Calculated properties

With r2SCAN+rVV10, we obtain for an unsupported (010) nanosheet comprising 6 cationic layers of antipolar Pbca-ZrO2 (hkl relative to a 10.1 Å × 5.3 Å × 5.1 Å cell, unpassivated) (remark: not checked against measurements) a distance between cation planes 1 and 2, counting inward from the surface (average of top and bottom faces) of 2.521 Å, a distance between cation planes 2 and 3, counting inward from the surface (average of top and bottom faces) of 2.643 Å and a distance between cation planes 3 and 4, counting inward from the surface (average of top and bottom faces) of 2.639 Å.
Calculations on a free-standing (001) film of 6 cation layers cut from polar orthorhombic (Pca21) Hf0.5Zr0.5O2 (polar axis c, Hf and Zr in alternate planes, with 1 × (O replaced by N on the positive face and O replaced by F on the negative face) per 26 Å² cell) with r2SCAN+rVV10 (remark: not checked against measurements) yield an interlayer separation Δz between cation planes 1 and 2 (plane 1 at the positive polar surface) of 2.205 Å, an interlayer separation Δz between cation planes 2 and 3 (plane 1 at the positive polar surface) of 2.569 Å, an interlayer separation Δz between cation planes 3 and 4 (plane 1 at the positive polar surface) of 2.509 Å, an interlayer separation Δz between cation planes 4 and 5 (plane 1 at the positive polar surface) of 2.543 Å and an interlayer separation Δz between cation planes 5 and 6 (plane 1 at the positive polar surface) of 2.504 Å.
Calculations on a freestanding (101)-oriented tetragonal HfO2 (P42/nmc) thin film with a thickness of 4 cation layers (hkl relative to a 3.6 Å × 3.6 Å × 5.2 Å cell, unpassivated) with r2SCAN+rVV10 (remark: not checked against measurements) yield a distance between cation planes 1 and 2, counting inward from the surface (average of top and bottom faces) of 2.874 Å and a distance between cation planes 2 and 3, counting inward from the surface (average of top and bottom faces) of 2.923 Å.